DFT results

MgLaCo₂P₂ (magnesium lanthanum cobalt phosphide) [P3̄m1] | HSE06 | volume per atom: 15.4 Å^3/atom
CdZnTe₂ (cadmium zinc telluride) [Pmm2], (001) biaxial strain, ε = +2% | RS-DDH | calculated minimum direct band gap: 1.601 eV
Ca3Al2S6 [R3] | LDA | harmonic mean of the directional hole effective masses: 3.556 mₑ
intermetallic Nb₂MoRu₄Rh [P4/mmm] | MACE-MPA-0 (machine-learned potential) | Hill-averaged shear modulus GH: 74.76 GPa | Young's modulus E in the Hill approximation: 203.2 GPa | elastic stiffness c11: 304.1 GPa | elastic stiffness c12: 185.5 GPa | elastic stiffness c13: 213.6 GPa | elastic stiffness c33: 337.0 GPa